Simulation summary

PBEsol+DMFT run on AlCrLu2O6 in P4/mmm (remark: not the ground state) finished: largest local d moment surviving at long times in the paramagnet = 2.795 μ_B, largest equal-time local magnetic moment of any d shell = 2.960 μ_B
PBEsol+DMFT run on PbFe2ZrO6 in R32, on the lattice of PbAl2ZrO6 finished: largest local d moment surviving at long times in the paramagnet = 4.586 μ_B, largest equal-time local magnetic moment of any d shell = 4.624 μ_B
PBEsol+DMFT run on infinite-layer SrCuO2 in P4/mmm, -3.6% biaxial strain in the (100) plane, other dimensions held finished: largest local d moment surviving at long times in the paramagnet = 0.160 μ_B, largest equal-time local magnetic moment of any d shell = 0.759 μ_B, QP mass enhancement = 1.645
PBEsol+DMFT run on AlGa2Mn5 in I4/mmm (remark: not the ground state) finished: largest local d moment surviving at long times in the paramagnet = 2.153 μ_B, largest equal-time local magnetic moment of any d shell = 2.745 μ_B
PBEsol+DMFT run on Fe2Mn4GeSi in P-4m2 finished: largest local d moment surviving at long times in the paramagnet = 2.444 μ_B, largest equal-time local magnetic moment of any d shell = 2.850 μ_B
PBEsol+DMFT run on Ga4Li3NiCa2 in P-4m2 finished: largest local d moment surviving at long times in the paramagnet = 0.068 μ_B, largest equal-time local magnetic moment of any d shell = 0.983 μ_B, QP mass enhancement = 1.060
PBEsol+DMFT run on TiAl8 in I4/mmm finished: largest local d moment surviving at long times in the paramagnet = 0.254 μ_B, largest equal-time local magnetic moment of any d shell = 1.693 μ_B, QP mass enhancement = 1.094
PBEsol+DMFT run on HfFeIr2Co2Al2 in P-4m2 finished: largest local d moment surviving at long times in the paramagnet = 2.602 μ_B, largest equal-time local magnetic moment of any d shell = 2.797 μ_B
PBEsol+DMFT run on NiAgF4 in Cmmm finished: largest local d moment surviving at long times in the paramagnet = 1.854 μ_B, largest equal-time local magnetic moment of any d shell = 1.896 μ_B
PBEsol+DMFT run on Mn4P3 in C2/m finished: largest local d moment surviving at long times in the paramagnet = 1.660 μ_B, largest equal-time local magnetic moment of any d shell = 2.427 μ_B
PBEsol+DMFT run on CuSiS2Se in C2/m, +1.2% biaxial strain in the (001) plane finished: largest local d moment surviving at long times in the paramagnet = 0.083 μ_B, largest equal-time local magnetic moment of any d shell = 0.460 μ_B, QP mass enhancement = 1.051
PBEsol+DMFT run on PtCoFe9Mn in P4mm finished: largest local d moment surviving at long times in the paramagnet = 2.995 μ_B, largest equal-time local magnetic moment of any d shell = 3.331 μ_B